Calculated properties

r2SCAN+rVV10 shifted to the HSE06 gap predicts that Tl3As2Br9 in Cm has an index of refraction along b at a wavelength of 589 nm of 2.69, an index of refraction at 13° to the a-axis for a wavelength of 589 nm of 2.70 and a refractive index at 589 nm at 13° to the c axis of 2.73.
r2SCAN shifted to the HSE06 gap predicts that CsNa3(NO3)4 in R32, #155 has a refractive index at 589 nm (E ⊥ c) of 1.64 and a n_c(589 nm) of 1.40.
r2SCAN+rVV10 shifted to the HSE06 gap gives CsRbNpBr6 in P-31c, #163 a refractive index at 589 nm (E ⊥ c) of 1.79 and a n_c(589 nm) of 1.77.
r2SCAN+rVV10 shifted to the HSE06 gap gives C28H26N4S4 in P-1 an index of refraction at 54° to the a-axis for a wavelength of 589 nm of 0.04, a principal refractive index at 589 nm (23° from b) of 1.54 and a refractive index at 589 nm at 32° to the c axis of 2.06.